DFT results

| formula | system | functional | remark | result |
|---|---|---|---|---|
| methylated amorphous SiO2 (a model of SiOCH), with 2.8 Si-CH3 and 1.4 OH per nm² | reaction O-H* + Ru(dmpd)2 → O-Ru(dmpd)* + Hdmpd (Ru(dmpd)2 = bis(2,4-dimethylpentadienyl)ruthenium) at a full inhibitor layer of (dimethylamino)trimethylsilane (bound by SiMe3(NMe2) + H* → SiC3H9* + C2H7N; 0.7 per nm²), 1.45 nm² cell, gas at 10 Pa | transition-state theory on r2SCAN+rVV10 | not checked against measurements; one patch of a glass that a learned potential made; the slab may have a lower form; with estimated vibrations | Arrhenius activation energy of the reaction from the adsorbed state at 250 °C 1.53 eV; log10(A / s⁻¹) for the reaction from the adsorbed state at 250 °C 13.9; base-10 logarithm of the unimolecular rate constant from the adsorbed state in s⁻¹ at 250 °C -0.8; base-10 logarithm of the reverse rate coefficient in s⁻¹ at 250 °C 7.7; E$_{a}$,des of the gaseous product at 250 °C (Arrhenius) 0.90 eV; log10 A (s⁻¹) for desorption of the gaseous product at 250 °C 19.9 |
| amorphous Si$_{3}$N$_{4}$ with 4.3×10¹⁴ cm⁻² NH$_{2}$ and 4.3×10¹⁴ cm⁻² NH | reaction N-H* + TiBr4 → N-TiBr3* + HBr, at a gas pressure of 10 Pa, in a 1.16 nm² simulation cell | transition-state theory on HSE06-D3(BJ)//r2SCAN+rVV10 | r2SCAN+rVV10 missed its lab check on sticking probabilities; includes a surface proton's move; its edge-sharing tetrahedra may be unusually reactive; one patch of a glass that a learned potential made; the saddle may be that of another motion; the slab has a lower form | Arrhenius activation energy of the reaction from the adsorbed state at 250 °C 1.31 eV; base-10 logarithm of the unimolecular rate constant from the adsorbed state in s⁻¹ at 250 °C 0.4 |
| pristine Ru(0001) | reaction [C2H2N3]H* + HfCl4 → [C2H2N3]HfCl3* + HCl at a full inhibitor layer of 1,2,4-triazole (bound by triazole → C2H3N3*; 3.8 per nm²), at a gas pressure of 10 Pa, in a 1.57 nm² simulation cell | transition-state theory on rev-vdW-DF2//r2SCAN+rVV10 | not checked against measurements; from a constrained structure, not a true saddle; the true top may be higher; with estimated vibrations | Arrhenius activation energy of the reaction from the adsorbed state at 250 °C 1.59 eV; base-10 logarithm of the unimolecular rate constant from the adsorbed state in s⁻¹ at 250 °C -2.2; log10 of the reaction probability at 250 °C -0.1 |
| clean (100)-oriented TiN surface | reaction [C6H6N]* + MoOCl4 → Cl* + [C6H6N]MoOCl3 at a full inhibitor layer of aniline (bound by aniline → C6H6N* + ½ H2; 4.5 per nm²), at a gas pressure of 10 Pa, in a 1.78 nm² simulation cell | transition-state theory on rev-vdW-DF2//r2SCAN+rVV10 | not checked against measurements; an unconfirmed saddle; its electronic state is in doubt; other bonds change too; the adsorbed precursor is ionized, so this holds only at about one per cell; with estimated vibrations | Arrhenius activation energy of the reaction from the adsorbed state at 400 °C 1.16 eV; base-10 logarithm of the unimolecular rate constant from the adsorbed state in s⁻¹ at 400 °C 2.2 |
| amorphous Al$_{2}$O$_{3}$ with 7.2 OH/nm² | reaction [C6H5S]* + Mo(CO)6 → [C6H5S]Mo(CO)5* + CO at a full inhibitor layer of benzenethiol (bound by PhSH + OH* → C6H5S* + H2O; 2.7 per nm²), less one molecule per cell,, at a gas pressure of 10 Pa, in a 1.11 nm² simulation cell | transition-state theory on HSE06-D3(BJ)//r2SCAN+rVV10 | not checked against measurements; one patch of a glass that a learned potential made; the slab has a lower form; with estimated vibrations | Arrhenius activation energy of the reaction from the adsorbed state at 250 °C 1.07 eV; base-10 logarithm of the unimolecular rate constant from the adsorbed state in s⁻¹ at 250 °C 2.8; base-10 logarithm of the reverse rate coefficient in s⁻¹ at 250 °C 5.8; log10 of the reaction probability at 250 °C -8.2 |
| pristine W(110) | reaction Si(nBu)(OH)3 → Si(nBu)(OH)2* + OH* (Si(nBu)(OH)3 = butyltrihydroxysilane), at a gas pressure of 10 Pa, in a 1.13 nm² simulation cell | transition-state theory on optB88-vdW//r2SCAN+rVV10 | r2SCAN+rVV10 missed its lab check on sticking probabilities; the adsorbed molecule has a nearly broken bond | Arrhenius activation energy of the reaction from the adsorbed state at 250 °C 0.15 eV; base-10 logarithm of the unimolecular rate constant from the adsorbed state in s⁻¹ at 250 °C 12.0; log10 of forward reaction events per site per second at 250 °C, disregarding the reverse reaction 4.3 |
| amorphous HfO$_{2}$ with 6.7 OH/nm² | reaction O-H* + HfCp(NMe2)3 → O-Hf(C5H5)(NMe2)2* + HNMe2 (HfCp(NMe2)3 = (cyclopentadienyl)tris(dimethylamido)hafnium) at a full inhibitor layer of iodoethane (bound by EtI → C2H5* + I*; 1.7 per nm²), at a gas pressure of 10 Pa, in a 1.19 nm² simulation cell | transition-state theory on rev-vdW-DF2//r2SCAN+rVV10 | not checked against measurements; from a constrained structure, not a true saddle; one patch of a glass that a learned potential made; with estimated vibrations | Arrhenius activation energy of the reaction from the adsorbed state at 250 °C 0.78 eV; base-10 logarithm of the unimolecular rate constant from the adsorbed state in s⁻¹ at 250 °C 0.6; log10 of the reaction probability at 250 °C -10.6 |
| bare Cu(111) | reaction HfCl4 → HfCl3* + Cl* at a full inhibitor layer of diethyl sulfide (bound by Et2S → C4H9S* + ½ H2; 2.7 per nm²), 1.48 nm² cell, gas at 10 Pa | transition-state theory on r2SCAN+rVV10 | not checked against measurements; a higher saddle may lie on the way; the inhibitors move aside, over an unknown barrier; with estimated vibrations | Arrhenius activation energy of the reaction from the adsorbed state at 250 °C 0.32 eV; log10(A / s⁻¹) for the reaction from the adsorbed state at 250 °C 13.1; base-10 logarithm of the unimolecular rate constant from the adsorbed state in s⁻¹ at 250 °C 10.1; base-10 logarithm of the reverse rate coefficient in s⁻¹ at 250 °C 10.9; log10 of forward reaction events per site per second at 250 °C, disregarding the reverse reaction 4.1 |
| hydroxylated monoclinic ZrO2(-111), with 4.5 bridging OH per nm² | reaction O-H* + Ru(EtCp)2 → O-Ru(EtCp)* + EtCpH (Ru(EtCp)2 = bis(ethylcyclopentadienyl)ruthenium) at a full inhibitor layer of ethanol (bound by EtOH + OH* → C2H5O* + H2O; 4.5 per nm²), less one molecule per cell,, 1.33 nm² cell, gas at 10 Pa | transition-state theory on ωB97M-V//r2SCAN+rVV10 | not checked against measurements; with estimated vibrations | Arrhenius activation energy of the reaction from the adsorbed state at 250 °C 2.73 eV; base-10 logarithm of the unimolecular rate constant from the adsorbed state in s⁻¹ at 250 °C -13.8; base-10 logarithm of the reverse rate coefficient in s⁻¹ at 250 °C 8.0; E$_{a}$,des of the gaseous product at 250 °C (Arrhenius) 0.88 eV; log10 of the desorption rate constant of the gaseous product in s⁻¹ at 250 °C 11.4; log10 of the reaction probability at 250 °C -23.0 |